Computed values

r2SCAN predicts that a Zn atom (bonded to 4 O; 2.47 Å from the defect) at interstitial H (charge -1; as a hydroxyl; nearest metals Ga at 2.4 Å, Zn at 2.5 Å, Ga at 2.5 Å, Zn at 2.7 Å and Zn at 2.8 Å) in amorphous InGaZnO4 quenched at 3 K/ps (remark: such values missed their lab check; a learned potential made the glass; it may ionize in a larger cell; metals trap two of the electrons, and in HSE06 such forms are almost never as stable as charge +1; includes a lasting rearrangement of the glass) has a ⁶⁷Zn quadrupole coupling constant (C_Q) of 24.6 MHz and an electric field gradient asymmetry parameter of 0.30.
r2SCAN predicts that a Zn atom (bonded to 5 O; to 4 O without the defect; 3.66 Å from the defect) at an O vacancy (charge 0; the missing O was bonded to 2 In and 2 Zn; nearest metals Zn at 1.5 Å, In at 1.9 Å, In at 2.4 Å, Zn at 2.6 Å and Zn at 3.0 Å) in amorphous In-Zn oxide (In:Zn = 1:3) (remark: such values missed their lab check; a learned potential made the glass; it may ionize in a larger cell; includes a lasting rearrangement of the glass) has a ⁶⁷Zn quadrupole coupling constant (C_Q) of -17.9 MHz and an electric field gradient asymmetry parameter of 0.07.
LAK on r²SCAN geometries predicts that a Zn atom (bonded to 4 O; 3.85 Å from the defect) at interstitial H (charge +1; as a hydroxyl; nearest metals Zn at 2.5 Å, Zn at 2.5 Å, Zn at 2.6 Å, Zn at 2.7 Å and Ga at 3.2 Å) in a-In–Ga–Zn–O with cation ratio In:Ga:Zn = 1:1:4 (remark: such values missed their lab check; a learned potential made the glass) has a ⁶⁷Zn quadrupole coupling constant (C_Q) of 20.0 MHz.